BaSrO2 (R-3m) was studied in r²SCAN, where its volume equals 19.2 Å³/atom.